Q: What does r2SCAN+U+rVV10 give for the neutral point defect v(Mo) in monoclinic MoSiO2(PO4) in P2_1/c (Mo-rich)?
A: The defect formation energy is 5.90 eV.

Task: estimate the r2SCAN result for trigonal Mo3N3H in P-3m1.
Answer: net moment 0.00 μB/atom

Task: estimate the r2SCAN result for the (10-13) surface of Ti3Ge2N2 in P-3m1.
Answer: surface energy 1.14 J/m2

Q: What does r2SCAN give for trigonal ordered CuGa0.5Al0.5O2 in P-3m1?
A: The net moment is 0.00 μB/atom.

Q: What does r2SCAN give for hexagonal Tl3Hf4Zr2N4 in P-6m2?
A: The bulk modulus is 147 GPa.

Task: estimate the r2SCAN+U result for BaV(BO3)2 in R-3 (remark: the magnetic order is undecided).
Answer: largest atomic moment 0.84 μB, magnetisation 0.10 T and lead of parallel spins over the best other order 0.0 meV per magnetic atom

Task: estimate the r2SCANh result for triclinic W8Sb16O47S in P1.
Answer: theoretical band gap 2.17 eV

Q: What does r2SCAN give for Hf2Cr2C3 in C2/m?
A: The volume is 11.8 Å³/atom.